Computed values

SrAgIn2Sn (I4mm) / DFT-PBEsol / lowest zone-centre optic mode frequency (negative when imaginary) 49.16 cm-1
YScPd$_2$ (P4/mmm, #123) / DFT-PBEsol / lowest zone-centre optic mode frequency (negative when imaginary) 90.87 cm-1
Mg$_3$Pd$_3$Ga$_2$ (Cmcm, #63) / DFT-PBEsol / lowest zone-centre optic mode frequency (negative when imaginary) 29.25 cm-1
Sc4FeAl3 (P4/mmm) / SevenNet-0 (machine-learned potential) / lowest zone-centre optic mode frequency (negative when imaginary) 55.73 cm-1